[HSE06] Mg₂NiBr₆ (space group #12): calculated gap between filled and empty levels = 3.544 eV, largest spin moment on one atom = 1.613 μB
[PBEsol] Sr₂Cu (space group #62): formation energy = -0.04 eV per atom
[r2SCAN+rVV10] full-Heusler MnCo₂Sn, Bi_Sn, 1/8 substitution (remark: doubtful): net spin moment of the cell = 41.99 μB
[r2SCAN] GaAlSb₂ (space group #122), (110)-oriented surface, 17.4 Å thick layer: electron affinity = 4.00 eV